Computed values

The boron-fluorine pair ($\mathrm{B_{Si}}$–$\mathrm{F_{i}}$) in zinc blende SiGe (an ordered alloy, charge -1, spin 1/2, about C3v symmetry, nucleus: Si with 4 Ge at 2.40 to 2.41 Å, 5.97 Å from the atom with the most spin, mean of 6 alike) was studied in DD-PBE0 on HSE06 geometries (remark: this charge is never the stable one; probably depends on the cell's size), where its local spin population from Voronoi analysis equals 0.008 electrons.
P on C's site next to vanadium (V, which isn't a vacancy) on Si's site in 4H-SiC [P63mc] (4H polytype, charge +1, spin 1/2, on the quasi-cubic site of C and the quasi-cubic site of Si, about Cs symmetry, nucleus: P with 3 Si at 2.17 Å and 1 V at 2.31 Å, part of the defect, 2.31 Å from the atom with the most spin) was studied in r2SCAN on HSE06 geometries, where its local spin population from Voronoi analysis equals 0.002 electrons.
The sulfur-sulfur pair (SO–SO) in monoclinic HfO$_{2}$ [P2$_{1}$/c, monoclinic] (charge +1, spin 1/2, on the O site with 3 Hf at a mean 2.08 Å and the O site with 3 Hf at a mean 2.08 Å, about C1 symmetry, nucleus: Hf with 6 O at 2.04 to 2.25 Å and 1 S at 2.55 Å, 5.09 Å from the atom with the most spin) was studied in PBEsol on HSE06 geometries (remark: this charge is never the stable one), where its local spin population from Voronoi analysis equals 0.068 electrons.
The phosphorus-phosphorus pair (PSi–PSi) in zircon-type HfSiO$_{4}$ (charge -1, spin 1/2, about C1 symmetry, nucleus: Si with 4 O at 1.61 to 1.63 Å, 5.48 Å from the atom with the most spin) was studied in hybrid DFT (HSE06) (remark: this charge is never the stable one), where its local spin population from Voronoi analysis equals 0.001 electrons.
Within r2SCAN on HSE06 geometries, the vanadium interstitial in Ge (at the measured lattice, charge +2, spin 3/2, about Td symmetry, nucleus: Ge with 4 Ge at 2.44 to 2.52 Å and 1 V at 2.58 Å, 2.58 Å from the atom with the most spin, mean of 4 alike) is found to have a local spin population from Voronoi analysis of 0.008 electrons.
A molybdenum-on-zirconium substitution (MoZr) in baddeleyite (ZrO$_{2}$) (charge +1, spin 1/2, about C1 symmetry, nucleus: Mo with 7 O at 1.88 to 2.31 Å, part of the defect and with the most spin) was studied in hybrid DFT (HSE06), where its local spin population from Voronoi analysis equals 0.824 electrons, its atomic s spin population ρ$_{s}$ (PAW sphere) equals 0.004 electrons, its p-orbital spin population in the atom's PAW sphere equals 0.001 electrons, its integrated d spin density inside the atomic PAW sphere equals 0.765 electrons and its f component of the site's PAW-sphere spin magnetisation equals 0.001 electrons.
The hafnium-lithium pair ($\mathrm{Hf_{Si}}$–$\mathrm{Li_{i}}$) in α-quartz SiO$_{2}$ (charge 0, spin 1/2, about C2 symmetry, nucleus: Si with 4 O at 1.60 to 1.63 Å, 3.17 Å from the atom with the most spin, mean of 2 alike) was studied in PBEsol on HSE06 geometries (remark: this charge is never the stable one), where its local spin population from Voronoi analysis equals 0.006 electrons.
Within hybrid DFT (HSE06), the silicon-vacancy pair (SiIn–VP) in InP (charge +1, spin 1/2, about Cs symmetry, nucleus: P with 4 In at 2.54 to 2.59 Å, 6.62 Å from the atom with the most spin, mean of 2 alike) is found to have a local spin population from Voronoi analysis of 0.017 electrons, an atomic s spin population ρ$_{s}$ (PAW sphere) of 0.002 electrons and a p-orbital spin population in the atom's PAW sphere of 0.008 electrons.
The gallium-silicon pair (GaAs–SiAs) in GaAs (charge +1, spin 1, about Cs symmetry, nucleus: As with 4 Ga at 2.42 to 2.47 Å, 4.03 Å from the atom with the most spin, mean of 2 alike) was studied in r2SCAN on HSE06 geometries (remark: the ground state is unsure), where its local spin population from Voronoi analysis equals 0.056 electrons.
Sc on Hf's site next to Ti on Hf's site in HfZrO4 [Pc] (polar orthorhombic phase, Hf and Zr in alternate (001) planes, charge 0, spin 1/2, about C1 symmetry, nucleus: Zr with 7 O at 2.03 to 2.26 Å, 3.16 Å from the atom with the most spin) was studied in PBEsol on HSE06 geometries (remark: a lower, rearranged state exists), where its local spin population from Voronoi analysis equals -0.003 electrons.
A zinc-on-magnesium substitution (ZnMg) in MgO (charge +1, spin 1/2, about D2h symmetry, nucleus: Mg with 6 O at 2.07 to 2.13 Å, 2.13 Å from the atom with the most spin, mean of 4 alike) was studied in r2SCAN on HSE06 geometries, where its local spin population from Voronoi analysis equals -0.003 electrons.
The carbon-silicon pair (CO–SiAl) in alpha-Al$_{2}$O$_{3}$ (charge +2, spin 1/2, about C1 symmetry, nucleus: Si with 5 O at 1.78 to 1.92 Å and 1 C at 1.87 Å, part of the defect, 1.87 Å from the atom with the most spin) was studied in PBEsol on HSE06 geometries, where its local spin population from Voronoi analysis equals 0.001 electrons.
Au on Si's site next to Se on Si's site in diamond cubic Si [Fd-3m] (charge 0, spin 1/2, about Cs symmetry, nucleus: Si with 3 Si at 2.32 to 2.33 Å and 1 Au at 2.35 Å, 2.35 Å from the atom with the most spin) was studied in PBEsol on HSE06 geometries (remark: not a gapped ground state in this method; sensitive to the k-mesh), where its local spin population from Voronoi analysis equals 0.019 electrons.
Ag on In's site in bixbyite In2O3 [Ia-3] (charge +1, spin 1/2, on the In site with 6 O at a mean 2.18 Å, about Ci symmetry, nucleus: In with 6 O at 2.13 to 2.22 Å, 3.87 Å from the atom with the most spin, mean of 2 alike) was studied in DD-PBE0 on HSE06 geometries, where its local spin population from Voronoi analysis equals 0.000 electrons.
The nitrogen-tin pair (NC–SnC) in C [Fd$\bar{3}$m, cubic] (charge 0, spin 1/2, about Cs symmetry, nucleus: C with 3 C at 1.49 to 1.50 Å, with the most spin) was studied in r2SCAN on HSE06 geometries, where its local spin population from Voronoi analysis equals 0.562 electrons.
The hafnium-nitrogen pair (HfLa–NO) in hexagonal La$_{2}$O$_{3}$ [P$\bar{3}$m1, trigonal] (charge +1, spin 1/2, on the O site with 6 La at a mean 2.73 Å, about C1 symmetry, nucleus: La with 6 O at 2.36 to 2.71 Å and 1 N at 2.75 Å, 2.75 Å from the atom with the most spin) was studied in hybrid DFT (HSE06) (remark: this charge is never the stable one), where its local spin population from Voronoi analysis equals -0.002 electrons and its integrated d spin density inside the atomic PAW sphere equals -0.002 electrons.